[LDA on r2SCAN+rVV10 geometries] shorted PbZr0.5Ti0.5O3 FeCAP (P4mm phase, (001) orientation) with NiO2-terminated LaNiO3(001) on both sides, 17 cation planes thick, ending in PbO, ordered alloy, cubic perovskite LaNiO3 strained to fit the film, abrupt single-domain model (remark: the same calculation in r2SCAN+rVV10 missed its lab check; the electrode is strained by up to 5.1%; sensitive to spin; carriers spilled into the film in r2SCAN+rVV10, so barriers and fields reflect a pinned band edge, not the interface; includes any change in the interface's bonding): change in the electron barrier on polarization switching (pointing away from the electrode minus toward it) = 1.03 eV
[RPBE on r2SCAN+rVV10 geometries] short-circuited NbN(111)/GaN(0001)/NbN(111) capacitor with a wurtzite film and Nb-terminated electrodes, slab spanning 8 cation planes, NaCl-structure NbN constrained to the film's in-plane lattice, one domain (remark: the same calculation in r2SCAN+rVV10 missed its lab check; an interface reacted; a band edge is near the Fermi level in r2SCAN+rVV10, so carriers may spill into the film; includes any change in the interface's bonding): change in the electron barrier on polarization switching (pointing away from the electrode minus toward it) = 0.50 eV